Computed values

Crystal & Space group & Theory & Remark & Electron effective mass [m_e] \\
\hline
SrSiF & C2/m & DFT-LDA & doubtful & 0.28 \\